trigonal HfTe<sub>2</sub>(0001) on rhombohedral Al<sub>2</sub>O<sub>3</sub>(0001) by r2SCAN+rVV10 with HSE06 band edges (remark: this method failed a lab check: a barrier's change between two metals on one substrate) → n-type barrier height 6.13 eV, p-type barrier height 2.06 eV
orthorhombic GeSe(100)/trigonal SiO<sub>2</sub>(01-11) by r2SCAN+rVV10 with HSE06 band edges → valence band discontinuity ΔE<sub>v</sub> (positive if higher in GeSe) 3.84 eV, conduction band discontinuity ΔE<sub>c</sub> (positive if higher in GeSe) -2.70 eV
cubic CaO(100) on an orthorhombic Ca<sub>2</sub>SiO<sub>4</sub>(100) substrate by r2SCAN+rVV10 → interfacial work of separation 0.988 J/m^2, shortest nearest-neighbour distance across the interface 2.20 Å, dipole-induced potential shift at the interface 0.689 eV
cubic BaMoO<sub>3</sub>(110) on cubic ThO<sub>2</sub>(110) by r2SCAN+rVV10 with HSE06 band edges (remark: this method failed a lab check: a barrier's change between two metals on one substrate) → n-type barrier height 2.33 eV, p-type barrier height 3.70 eV
Ta<sub>6</sub>LiC<sub>6</sub>F<sub>2</sub> (#115) by r2SCAN meta-GGA → volume per atom 11 Å3/atom
cubic TaIr<sub>3</sub>(100) on a t-ZrO<sub>2</sub>(001) substrate by r2SCAN+rVV10 → shortest nearest-neighbour distance across the interface 1.94 Å, dipole-induced potential shift at the interface 0.217 eV
face-centered cubic Pb(100) on a cubic ZnS(100) substrate by r2SCAN+rVV10 → shortest nearest-neighbour distance across the interface 2.81 Å, dipole-induced potential shift at the interface -0.859 eV
1L-WSi<sub>2</sub>N<sub>4</sub> in contact with Mo(110) by r2SCAN+rVV10 with HSE06 band edges (remark: this method failed a lab check: a barrier's change between two contacts, against spectra) → n-type barrier height 0.304 eV, p-type barrier height 2.39 eV
hexagonal Zr<sub>3</sub>Al<sub>3</sub>C<sub>5</sub>(0001) on a hexagonal ZnO(0001)B substrate, fit 2 by r2SCAN+rVV10 → shortest nearest-neighbour distance across the interface 1.80 Å, dipole-induced potential shift at the interface -1.31 eV
Ba on amorphous ZrO2 by r2SCAN meta-GGA (remark: a learned potential made the glass) → work function of the metal surface exposed by separating the interface 2.36 eV
monoclinic Ta<sub>2</sub>O<sub>5</sub>(100)/wolframite-type NiWO<sub>4</sub>(120) by r2SCAN+rVV10 with HSE06 band edges → valence band discontinuity ΔE<sub>v</sub> (positive if higher in Ta<sub>2</sub>O<sub>5</sub>) -1.04 eV, conduction band discontinuity ΔE<sub>c</sub> (positive if higher in Ta<sub>2</sub>O<sub>5</sub>) -0.244 eV
cubic HfN(100) on a cubic ZnS(110) substrate by r2SCAN+rVV10 (remark: this method failed a lab check: work of separation) → interfacial work of separation 1.18 J/m^2
hexagonal Nb<sub>3</sub>Te<sub>4</sub>(11-20) on a low-BaSi<sub>2</sub>O<sub>5</sub>(100) substrate by r2SCAN+rVV10 → shortest nearest-neighbour distance across the interface 3.37 Å, dipole-induced potential shift at the interface 0.413 eV
Al<sub>x</sub>Ga<sub>1−x</sub>N (x = 0.375)/In<sub>x</sub>Ga<sub>1−x</sub>N (x = 0.25), strained to Al<sub>0.0625</sub>Ga<sub>0.9375</sub>N (0001) by HSE06 + spin-orbit coupling → conduction band discontinuity ΔE<sub>c</sub> (positive if higher in In<sub>0.25</sub>Ga<sub>0.75</sub>N) -1.10 eV, theoretical bandgap of Al<sub>0.375</sub>Ga<sub>0.625</sub>N 3.91 eV, theoretical bandgap of In<sub>0.25</sub>Ga<sub>0.75</sub>N 2.29 eV
cubic NaF(100) on a hexagonal LaBr<sub>3</sub>(10-10) substrate, fit 2 by r2SCAN+rVV10 → interfacial work of separation 0.122 J/m^2, shortest nearest-neighbour distance across the interface 3.04 Å, dipole-induced potential shift at the interface 0.227 eV
cubic TaN(100) on tetragonal K<sub>2</sub>UO<sub>4</sub>(001) by r2SCAN+rVV10 with HSE06 band edges (remark: this method failed a lab check: a barrier's change between two metals on one substrate) → n-type barrier height 0.666 eV, p-type barrier height 2.62 eV
cuprite Cu<sub>2</sub>O(110)/tetragonal Ba<sub>2</sub>ZrO<sub>4</sub>(001) by r2SCAN+rVV10 with HSE06 band edges → valence band discontinuity ΔE<sub>v</sub> (positive if higher in Cu<sub>2</sub>O) 1.67 eV, conduction band discontinuity ΔE<sub>c</sub> (positive if higher in Cu<sub>2</sub>O) -0.985 eV
AlVMn<sub>2</sub> (#225) by r2SCAN meta-GGA → volume per atom 14 Å3/atom
cubic ThO<sub>2</sub>(111) on a hexagonal Si<sub>3</sub>N<sub>4</sub>(0001) substrate by r2SCAN+rVV10 → interfacial work of separation 2.77 J/m^2, shortest nearest-neighbour distance across the interface 1.68 Å, dipole-induced potential shift at the interface -2.05 eV
P63/mmc Na3Sb(10-10) on R-3m MgCN2(01-12) by r2SCAN+rVV10 → interfacial work of separation 0.292 J/m^2, shortest nearest-neighbour distance across the interface 2.49 Å, dipole-induced potential shift at the interface -0.244 eV
Fm-3m CaO(100) on I4/mmm Ca4As2O(001) by r2SCAN+rVV10 → interfacial work of separation 0.603 J/m^2, shortest nearest-neighbour distance across the interface 2.40 Å, dipole-induced potential shift at the interface -1.23 eV
Re(0001)/calcite-type MgCO<sub>3</sub>(10−14) interface by r2SCAN+rVV10 with HSE06 band edges → n-type barrier height 2.55 eV
P4/nmm ZrSiS(001) on Pmc21 AlGaN2(010) [wurtzite (10-10)] by r2SCAN+rVV10 → shortest nearest-neighbour distance across the interface 1.77 Å, dipole-induced potential shift at the interface 0.524 eV
Ta<sub>4</sub>MgN<sub>3</sub> (#194) by r2SCAN meta-GGA → K<sub>0</sub> 257 GPa